DFT results

α-cristobalite SiO2(101) with 4.9 single silanols per nm², reaction O-Fe(C5H5)* + H2S → O-Fe(SH)* + CpH (co-reactant's ligand exchange; following O-H* + FeCp2 → O-Fe(C5H5)* + CpH; the grafted Fe is bonded to one O and one OH of the surface), 1.63 nm² cell by r²SCAN+rVV10 (remark: this method missed its lab check on barriers) -> ΔE‡ (from the adsorbed state) 0.57 eV, transition state energy with respect to the isolated reactants 0.02 eV, energy barrier of the reverse surface reaction, from adsorbed products 0.94 eV, overall reaction barrier, maximum energy rise from any state to a subsequent state, including product desorption 1.10 eV
hydroxylated HfO2(-111) of the monoclinic phase, with 2.3 terminal and 2.3 bridging OH groups per nm², reaction O-H* + SiBr4 → O-SiBr3* + HBr (first ligand exchange), 1.31 nm² surface cell by HSE06-D3(BJ)//r²SCAN+rVV10 (remark: r2SCAN+rVV10 missed its lab check on barriers; a higher saddle may lie on the way; a lower path may exist) -> intrinsic activation energy (adsorbed state to transition state) 1.53 eV, ETS relative to the separated reactants -0.52 eV, reverse energy barrier from the product state before desorption 0.61 eV, effective barrier with desorption included (largest climb from any state to a later one along the reaction path) 1.53 eV
(111) face of silicon capped with hydrogen atoms, reaction Si(SiH3)4(g) + H* → Si(SiH3)3* + SiH4(g) (exchange with a surface group; the two bonds swap partners) at a surface Si atom, surface cell area 1.15 nm² by HSE06-D3(BJ)//r²SCAN+rVV10 with a ωB97M-V cluster correction (remark: not checked against measurements) -> ΔE‡ (from the adsorbed state) 2.56 eV, transition state energy with respect to the isolated reactants 2.06 eV, energy barrier of the reverse surface reaction, from adsorbed products 2.87 eV, overall reaction barrier, maximum energy rise from any state to a subsequent state, including product desorption 2.56 eV
clean Ge(001)-2×1, reaction GeH3C4H9(g) → GeH2C4H9* + H* (dissociative adsorption) at the two atoms of one dimer (bare Ge and bare Ge), 2.56 nm² cell by r²SCAN+rVV10 (remark: this method missed its lab check on barriers) -> ΔE‡ (from the adsorbed state) 0.59 eV, transition state energy with respect to the isolated reactants -0.16 eV, reverse barrier 1.81 eV, overall reaction barrier, maximum energy rise from any state to a subsequent state 0.59 eV
(0001) face of beta-Si3N4 carrying 6.0 NH2 and 6.0 NH groups per square nanometer, etch step (*N)2(*NH)HfF + HF(g) + H2O(g) → (*N)2HfF2···*NH2 + H2O(g) (HF adding across the Hf-N back bond (to *NH), with H2O as the proton's relay; Hf in place of the reacting Si atom; the site also has a dative bond to *NH), 1.50 nm² supercell by r²SCAN+rVV10 (remark: this method missed its lab check on barriers) -> barrier height ΔE‡ above the adsorbed pre-reaction complex 0.69 eV
hydroxylated α-Al2O3(0001) with 15.3 bridging OH per nm², reaction O-H* + SiHMe3 → O-SiMe3* + H2 (first ligand exchange), 1.37 nm² surface cell by r²SCAN+rVV10 (remark: this method missed its lab check on barriers) -> intrinsic activation energy (adsorbed state to transition state) 1.73 eV, ETS relative to the separated reactants 1.25 eV, reverse energy barrier from the product state before desorption 0.87 eV, effective barrier with desorption included (largest climb from any state to a later one along the reaction path) 1.73 eV
otherwise H-terminated Si(110), reaction Ga(CH3)2* + H* → GaCH3* + CH4(g) (elimination from an adsorbed fragment; the group's CH3 leaves with the other site's H) at two bonded surface atoms (Ge-Ga(CH3)2 and Ge-H), 1.25 nm² surface cell by HSE06-D3(BJ)//r²SCAN+rVV10 (remark: not checked against measurements) -> activation energy 1.91 eV, reverse energy barrier from the product state before desorption 1.33 eV